Compound, Symmetry, System, Functional, κL along a in a single 100 nm grain [W/m-K], κL along b in a single 100 nm grain [W/m-K], c-axis κph within one 100 nm crystallite [W/m-K]
VCrS3, "P21/m, No. 11", at 600 K, r2SCAN, 2.6, 6.2, 2.4
triclinic W2La2O9, -, at 600 K, r2SCAN, 1.3, 1.1, 1.2
NiCu2GeO4, "P2/m, No. 10", at 300 K, r2SCAN+U, 9.5, 10, 16
Ba2HOBr, "P3m1, No. 156", at 300 K, r2SCAN+rVV10, 3.5, 3.5, 2.4
UAgTlSe3, "Cmcm, No. 63", at 300 K, r2SCAN+rVV10, 0.90, 0.25, 0.62
FeP3O11, C2/c, at 600 K, r2SCAN+U, 1.8, 0.83, 1.4
Ti2Mg3O7, "Cmc21, No. 36", at 300 K, r2SCAN, 2.6, 3.4, 3.2
HfSeS, "P3m1, No. 156", at 600 K, r2SCAN+rVV10, 4.4, 4.4, 0.63